Task: estimate the r2SCAN+rVV10 result for a (11-1)-oriented surface of Cs2Ag3Te2F (space group No. 12).
Answer: specific surface energy 0.37 J/m^2

Task: estimate the r2SCAN meta-GGA result for the (331) surface of CaAuPb (space group F-43m).
Answer: specific surface energy 0.75 J/m^2

Q: What does r2SCAN+rVV10 give for LaSnI (space group R-3m)?
A: The area-normalized exfoliation energy is 11.8 meV/Å².

Task: estimate the r2SCAN meta-GGA result for PrCoSi2 (space group No. 63).
Answer: formation energy -0.69 eV/atom